Computed values

- 3C-carborundum, gallium at the carbon position (GaC), charge +2, 3 unpaired electrons, no free-carrier scattering, 1e20 defects/cm³, 300 K, relaxation-time approximation: HSE06 (partly with r2SCAN force constants) + T-matrix and Boltzmann transport (remark: the same calculation in r2SCAN missed its lab check on dopants that give free carriers; the defect's scattering is probably a little low; leaves out scattering by the defect's spin or reorientation; may not be converged in the phonon mesh; from a small supercell, whose images affect the defect strongly) frequency up to which the spectral thermal conductivity integrates to 50% of κ_lat 2.1 THz, phonon mean free path ℓ at which the normalised accumulated κ is 50% 2100 nm